Calculated properties

Task: estimate the DFT-r2SCAN result for the (100) Bi3Sb2Te2 surface (C2/m, no. 12) (14.4 Å thick layer).
Answer: work function φ 4.0 eV

Task: estimate the DFT-PBEsol result for the (001) surface of CrAg8 (I4/mmm) (8.1 Å film).
Answer: work function φ 4.3 eV

Task: estimate the r2SCAN+SOC result for the (101) Sc5Pd4Au surface (P4/mmm, no. 123) (12.8 Å thick layer).
Answer: work function φ 3.7 eV

Q: What does SOGGA give for the (11-20) RhPtCu2 surface (R3m, no. 160) (5.3 Å thick layer)?
A: The work function φ is 4.8 eV.

Task: estimate the optB88-vdW result for the (100) surface of HfZrSn (Pnma) (11.7 Å film).
Answer: work function φ 3.9 eV

Task: estimate the DFT-PBEsol result for the (001) Sc2TiNbGe2 surface (P-4m2, no. 115) (22.0 Å thick layer).
Answer: work function φ 2.9 eV

Q: What does DFT-r2SCAN give for the (11-20) BaZnGa surface (P63/mmc, no. 194) (10.9 Å thick layer)?
A: The work function φ is 2.8 eV.

Q: What does DFT-r2SCAN give for a (11-20) surface slab of platinum monoboride (PtB) (~9 Å thick, outermost Pt replaced by Ni)?
A: The work function φ is 4.9 eV.